Simulation summary

## CuCo5 intermetallic in P-62m, No. 189
r²SCAN results
volume: 10.8 Å³/atom

## Sn2CuIn intermetallic in P4/mmm, No. 123
MACE-MPA-0 (machine-learned potential) results
lowest optical phonon at the zone centre (negative if imaginary): -62.70 cm⁻¹

## SnSe (tin selenide) in Fmm2, No. 42
rVV10 results
lattice constant a: 6.122 Å
lattice constant b: 12.82 Å
lattice constant c: 6.135 Å
density: 5.455 g/cm³
mean distance to the nearest neighbour: 2.773 Å
shortest distance from Se to its first shell of neighbours: 2.773 Å
lab value: SnSe (Pnma): density = 6.17 g/cm³ (273 K)

## YAlCO in R-3m
SevenNet-l3i5+D3(BJ) (machine-learned potential) results
volume: 13.3 Å³/atom

## Ca2LaNbO6 (calcium lanthanum niobium oxide) in R3, No. 146, at 4 GPa
PBEsol results
lowest optical phonon at the zone centre (negative if imaginary): 137.9 cm⁻¹
mean electronic relative permittivity: 4.588
long-wavelength refractive index (mean over directions): 2.142
birefringence (extraordinary less ordinary index): -0.053

## ScTiB4 (scandium titanium boride) in P6/mmm, No. 191
RPA@r2SCAN results
formation energy: -0.96 eV/atom

## Nb4CP2N in P-3m1, No. 164
HSE06 results
density of states within about 0.2 eV of the Fermi level: 0.366 states/eV per atom

## ZrHf2S2Se4 in P3m1, No. 156
HSE12s results
computed band gap: 1.06 eV

## TiCoIrSn intermetallic in I-4m2, No. 119
LDA+SOC results
remark: doubtful: the average over energy may be far from the value at the Fermi level itself, and can even change the other way
density of states within about 0.2 eV of the Fermi level: 0.774 states/eV per atom

## RbKAu2SeS in Amm2
PBEsol results
hole mass (harmonic mean over directions): 0.786 m_e
shear modulus (Hill average): 6.73 GPa
Young's modulus (Hill average): 17.44 GPa
Poisson's ratio (Hill average): 0.295
longitudinal speed of sound in a polycrystal: 1.981 km/s

## Cd3ZnTe4 (cadmium zinc telluride) in Pmm2, No. 25
DD-r2SCANH+SOC results
computed band gap: 1.62 eV

## Zr3Ru intermetallic in Immm, No. 71
r2SCAN+D3(BJ)+SOC results
volume: 19.7 Å³/atom

## Y2ZnIn intermetallic in Fm-3m, No. 225, +0.5% biaxial strain in the (110) plane
HSE06 results
remark: without LO-TO splitting
highest zone-center phonon: 153 cm-1

## Sn4Ge3Pb3 in R3m, No. 160
PET-OMAD-S (machine-learned potential) results
volume: 32.9 Å³/atom

## AgAuAl2O4 (silver gold aluminum oxide) in P-6m2, No. 187
PET-MAD-S 1.6 (machine-learned potential) results
bulk modulus: 168 GPa

## CsZnAs (cesium zinc arsenide) in C2/m, No. 12
MS0 results
formation energy: -0.45 eV/atom

## Pt3SiGe in Cmcm, No. 63
WC results
remark: doubtful: it includes the strain energy of another functional's geometry
formation energy: -0.58 eV/atom

## MgAs2 (magnesium arsenide) in I4_122, No. 98
HSE12s results
bulk modulus: 42 GPa

## LaPtAs (lanthanum platinum arsenide) in I4_1md, No. 109, +3% biaxial strain in the (110) plane, other dimensions held
SevenNet-0 (machine-learned potential) results
lowest optical phonon at the zone centre (negative if imaginary): 36.21 cm⁻¹

## MgPt2Ni intermetallic in Cmmm, No. 65
PBEsol results
lowest optical phonon at the zone centre (negative if imaginary): 67.43 cm⁻¹

## LiLuTe2 (lithium lutetium telluride) in P3m1, No. 156
r²SCAN results
electron effective mass: 0.57 m_e

## Nb2CoSi2 in Immm
MACE-MPA-0 (machine-learned potential) results
shear modulus (Hill average): 130.0 GPa
Young's modulus (Hill average): 323.1 GPa
Poisson's ratio (Hill average): 0.243
longitudinal speed of sound in a polycrystal: 7.374 km/s
transverse speed of sound in a polycrystal: 4.298 km/s
elastic Debye temperature: 586.1 K

## Ti2HgI4 (titanium mercury iodide) in C2/m, No. 12
PBEsol results
shear modulus (Hill average): 9.45 GPa
Young's modulus (Hill average): 23.11 GPa
highest zone-centre vibration of the computed cell: 281.7 cm⁻¹
Poisson's ratio (Hill average): 0.223
longitudinal speed of sound in a polycrystal: 2.127 km/s
transverse speed of sound in a polycrystal: 1.270 km/s

## PbZn3TeS3 in Pm, No. 6
LDA results
formation energy: -0.57 eV/atom